First-principles data

When Al7CrRu8O32 in P-1, triclinic is calculated with r²SCAN (remark: the magnetic order is undecided), the magnetization M is 0.00 μB per atom.
We ran r²SCAN on barium dititanate in C2, monoclinic and found that its electron polaron level depth (E_CBM − ε_pol) is 0.89 eV, its stabilization energy due to electron self-trapping is 0.25 eV and its self-trapping energy EST of an electron polaron on a metal or metalloid atom is 0.25 eV.
We ran r²SCAN on ThFeC in P42/mmc, tetragonal and found that its magnetization M is 0.00 μB per atom.
We ran r²SCAN on Mn2FeSi in F-43m and found that its E_f is -0.22 eV atom⁻¹.